DFT results

[r2SCAN] AlAsO4 (Cmmm), (100) surface, 9.0 Å film: γ_surf = 2.62 J/m²